Mg4AuZn3 [R-3m], (10-10) surface, 6.6 Å film by hybrid DFT (HSE06) (remark: doubtful: it includes the strain energy of another functional's geometry) => surface energy 0.89 J/m²
LaNiSiN [P4/nmm], (100) facet, 5.7 Å slab by r²SCAN+rVV10 => surface energy 1.87 J/m²
chalcopyrite ZnSnN2 [I-42d], (110) surface, 10.0 Å film by DFT-PBEsol => surface energy 1.61 J/m²
LaYAl2 [P4/mmm], (110) facet, 20.6 Å slab by vdW-DF3-opt1 (remark: doubtful: it includes the strain energy of another functional's geometry) => surface energy 1.18 J/m²
BaPtGa [P213], (001) surface, 6.8 Å film by r²SCAN+rVV10+SOC (remark: doubtful: it includes the strain energy of another functional's geometry) => surface energy 0.97 J/m²
Nb6Mo5Al [Immm], (001) facet, 6.8 Å slab by PET-MAD-S 1.6 (machine-learned potential) => surface energy 2.90 J/m²
FeBi2SnO6 [P21/c], (010) surface, 6.0 Å film by hybrid DFT (HSE06) => surface energy 0.60 J/m²
LaZn4 [Cmcm], (110) facet, 21.3 Å slab by HISS (remark: doubtful: it includes the strain energy of another functional's geometry) => surface energy 1.06 J/m²